Simulation summary

At the B3LYP-D4/C-PCM with no outer waters level, [Ce(SO3)(H2O)7]+ (solvent: water) (capped square antiprismatic, doublet, ligand bound by 2 O; ligand, in any protonation state: sulfite) shows a distance from the cerium center to the ligand's closest coordinating oxygen of 2.461 Å, a longest Ce–O ligand donor-atom distance of 2.592 Å, a shortest Ce–O(water) distance of 2.601 Å and a maximum Ce–O(water) bond length of 2.661 Å.